First-principles data

L12 PtNi3(111) slab (space group Pm-3m), film 10.6 angstroms in thickness by DFT (PBEsol) (remark: doubtful) → near-Fermi-level density of states (DOS, window half-width ≈ 0.2 eV) 1.772 states/eV per atom
Ti3NbN4(110) slab (space group P4/mmm), film 10.8 angstroms in thickness by DFT (PBEsol) → near-Fermi-level density of states (DOS, window half-width ≈ 0.2 eV) 0.418 states/eV per atom
NiFe, (110) film, about 9 Å thick ({100} on the underlying cubic axes), with Al for the outermost Fe by PW91 → near-Fermi-level density of states (DOS, window half-width ≈ 0.2 eV) 0.791 states/eV per atom, maximum site-projected spin moment 2.614 μ_B
α-titanium tribromide, isolated sheet, number of layers: 2 by r2SCAN meta-GGA → near-Fermi-level density of states (DOS, window half-width ≈ 0.2 eV) 0.738 states/eV per atom, spin polarization near the Fermi level 100 %, maximum site-projected spin moment 0.922 μ_B
L12 LaPd3(111) slab, film 4.8 angstroms in thickness by DFT (PBE) → near-Fermi-level density of states (DOS, window half-width ≈ 0.2 eV) 0.324 states/eV per atom
Ga2CO(11-20) slab (space group P3m1), film 6.7 angstroms in thickness by PBE+D3(BJ) (remark: doubtful) → near-Fermi-level density of states (DOS, window half-width ≈ 0.2 eV) 0.082 states/eV per atom
VSe2 (vanadium diselenide) (space group P-3m1), isolated sheet, number of layers: 1 by rev-vdW-DF2 → near-Fermi-level density of states (DOS, window half-width ≈ 0.2 eV) 0.862 states/eV per atom
Ca2Au2Pb (space group P4/mbm) by r2SCAN meta-GGA (remark: doubtful) → near-Fermi-level density of states (DOS, window half-width ≈ 0.2 eV) 0.362 states/eV per atom
WTiO4(100) slab (space group Pmma), film 5.9 angstroms in thickness by DFT-LDA → near-Fermi-level density of states (DOS, window half-width ≈ 0.2 eV) 0.183 states/eV per atom
TaTi2C3(010) slab (space group Immm), film 8.8 angstroms in thickness by DFT (PBE) → near-Fermi-level density of states (DOS, window half-width ≈ 0.2 eV) 0.231 states/eV per atom
PtSn4(110) slab (space group Ccce), film 5.6 angstroms in thickness by r2SCAN+rVV10 → near-Fermi-level density of states (DOS, window half-width ≈ 0.2 eV) 0.385 states/eV per atom
CuZnSe2(11-20) slab (space group R3m), film 4.0 angstroms in thickness by DFT (PBE) → near-Fermi-level density of states (DOS, window half-width ≈ 0.2 eV) 0.915 states/eV per atom
B1 hafnium nitride by PW91 → near-Fermi-level density of states (DOS, window half-width ≈ 0.2 eV) 0.300 states/eV per atom, average v_F 11.01 10⁵ m/s
FeVSi2(001) slab (space group P21), film 9.1 angstroms in thickness by DFT (PBEsol) (remark: doubtful) → near-Fermi-level density of states (DOS, window half-width ≈ 0.2 eV) 0.790 states/eV per atom
Li5Al4(11-20) slab (space group P-3m1), film 4.5 angstroms in thickness by r2SCAN meta-GGA (remark: doubtful) → near-Fermi-level density of states (DOS, window half-width ≈ 0.2 eV) 0.209 states/eV per atom
Fe2CoPd (space group P4/mmm) by DFT-LDA → near-Fermi-level density of states (DOS, window half-width ≈ 0.2 eV) 0.833 states/eV per atom, average v_F 2.950 10⁵ m/s, spin polarization near the Fermi level -60.26 %, maximum site-projected spin moment 2.738 μ_B
La2Al2I(11-20) slab (space group P63/mmc), film 6.5 angstroms in thickness by DFT (PBEsol) → near-Fermi-level density of states (DOS, window half-width ≈ 0.2 eV) 0.911 states/eV per atom
TiPtSi2, slab cut parallel to the (010) plane, film thickness ~9 Å, plane indexed on the ordered lattice, Ge replacing the outermost Si atoms by DFT (PBE) → near-Fermi-level density of states (DOS, window half-width ≈ 0.2 eV) 0.604 states/eV per atom
FeCo3 (space group P2/m) by DFT (PBE) → near-Fermi-level density of states (DOS, window half-width ≈ 0.2 eV) 0.995 states/eV per atom, spin polarization near the Fermi level -56.85 %, maximum site-projected spin moment 2.492 μ_B
ordered SnSi1.5Ge1.5C(11-20) slab (space group R3m), film 7.5 angstroms in thickness by DFT (PBEsol) → near-Fermi-level density of states (DOS, window half-width ≈ 0.2 eV) 0.317 states/eV per atom
W3Mo (space group Cmmm), (010) surface, 8.9 Å film by WC → near-Fermi-level density of states (DOS, window half-width ≈ 0.2 eV) 0.688 states/eV per atom
Mn2FeGe (space group Ama2), (100) surface, 4.2 Å film by DFT (PBE) → near-Fermi-level density of states (DOS, window half-width ≈ 0.2 eV) 1.061 states/eV per atom, spin polarization near the Fermi level -40.03 %, maximum site-projected spin moment 3.103 μ_B
HfNbCN(110) slab (space group P4/mmm), film 9.0 angstroms in thickness by DFT (PBE) → near-Fermi-level density of states (DOS, window half-width ≈ 0.2 eV) 0.479 states/eV per atom
TaW (space group Cmmm), (010) surface, 13.9 Å film by vdW-DF-cx → near-Fermi-level density of states (DOS, window half-width ≈ 0.2 eV) 0.833 states/eV per atom
alpha-tungsten(111) slab, film 10.9 angstroms in thickness by DFT (PBE) → near-Fermi-level density of states (DOS, window half-width ≈ 0.2 eV) 0.468 states/eV per atom
corundum vanadium sesquioxide(0001) slab (space group R-3c), film 9.5 angstroms in thickness by DFT (PBEsol) → near-Fermi-level density of states (DOS, window half-width ≈ 0.2 eV) 0.601 states/eV per atom, spin polarization near the Fermi level 30.82 %, maximum site-projected spin moment 1.723 μ_B
ordered Sn0.5Ge0.5, slab cut parallel to the (100) plane, about 11 Å thick, with lead in place of the outermost tin by DFT (PBEsol) → near-Fermi-level density of states (DOS, window half-width ≈ 0.2 eV) 0.394 states/eV per atom
BeVMn(010) slab (space group Ama2), film 7.7 angstroms in thickness by DFT (PBEsol) (remark: doubtful) → near-Fermi-level density of states (DOS, window half-width ≈ 0.2 eV) 0.929 states/eV per atom
W3MoSTe7 (space group Pm), sheet, 2 layers by PBE+rVV10L → near-Fermi-level density of states (DOS, window half-width ≈ 0.2 eV) 0.277 states/eV per atom
ordered Zr0.5Ti0.5FeH(010) slab (space group Amm2), film 9.0 angstroms in thickness by r2SCAN meta-GGA (remark: doubtful) → near-Fermi-level density of states (DOS, window half-width ≈ 0.2 eV) 0.495 states/eV per atom, spin polarization near the Fermi level -10.18 %, maximum site-projected spin moment 2.945 μ_B
α-tin(110) slab (space group Fd-3m), H-capped slab of thickness 14.1 Å by DFT (PBE) (remark: doubtful) → near-Fermi-level density of states (DOS, window half-width ≈ 0.2 eV) 0.015 states/eV per atom
Co (cobalt) (space group Fm-3m), (001)-oriented surface, film 8.7 angstroms in thickness by WC → near-Fermi-level density of states (DOS, window half-width ≈ 0.2 eV) 1.160 states/eV per atom, spin polarization near the Fermi level -73.90 %, maximum site-projected spin moment 1.854 μ_B